First-principles data

[PBEsol+D4] NpSe3 (P21/m, #11), atomically thin sheet, 2-layer stack: density of states within about 0.2 eV of the Fermi level = 1.615 states/eV per atom, spin polarisation near the Fermi level = 100 %, largest spin moment on one atom = 3.184 μB
[PBEsol] ZrAuCu (P-6m2), (11-20) surface, 6.7 Å film: density of states within about 0.2 eV of the Fermi level = 1.074 states/eV per atom
[PBEsol] AuPb3 (1 0 0) (I-42m, #121), 9.0 Å thick layer: density of states within about 0.2 eV of the Fermi level = 0.517 states/eV per atom
[r2SCAN] Au5Hf (0 1 0) (Cmmm, #65), 18.1 Å thick layer: density of states within about 0.2 eV of the Fermi level = 0.440 states/eV per atom
[HSE06] BaHg2 (Imma), (110) surface, 10.8 Å film: density of states within about 0.2 eV of the Fermi level = 0.617 states/eV per atom
[LDA] AsTiZr (1 0 0) (I4/mmm, #139), 5.6 Å thick layer: density of states within about 0.2 eV of the Fermi level = 1.473 states/eV per atom
[r2SCAN] BNb4Si (1 0 1) (P4/mcc, #124), 7.6 Å thick layer: density of states within about 0.2 eV of the Fermi level = 0.711 states/eV per atom
[optB86b-vdW] WAlO4 (Cmmm), (100) surface, 15.9 Å film: density of states within about 0.2 eV of the Fermi level = 0.147 states/eV per atom
[LDA] AgW7 (0 1 0) (Cmmm, #65), 11.1 Å thick layer: density of states within about 0.2 eV of the Fermi level = 0.727 states/eV per atom
[r2SCAN] Ag2Ba3Mg (P4/mmm, #123): density of states within about 0.2 eV of the Fermi level = 1.002 states/eV per atom
[HSEsol] ordered Sb2Se1.5Te1.5 (Immm, #71): density of states within about 0.2 eV of the Fermi level = 0.406 states/eV per atom
[r2SCAN] Se4SnTa2 (1 0 0) (Imm2, #44), 6.8 Å thick layer: density of states within about 0.2 eV of the Fermi level = 0.316 states/eV per atom
[LDA] In5P4As (R-3m) (remark: doubtful): density of states within about 0.2 eV of the Fermi level = 0.479 states/eV per atom
[v2-sregTM] Ir3Ni7 (C2/m, #12): density of states within about 0.2 eV of the Fermi level = 1.697 states/eV per atom
[vdW-DF3-opt2] CIrV2, slab model of the (11-20) surface, with a thickness of about 7 Å, orientation given in the ordered crystal's own axes: density of states within about 0.2 eV of the Fermi level = 0.910 states/eV per atom
[PBEsol] Ge2NdRu2 (1 0 0) (I4/mmm, #139), 8.4 Å thick layer: density of states within about 0.2 eV of the Fermi level = 0.925 states/eV per atom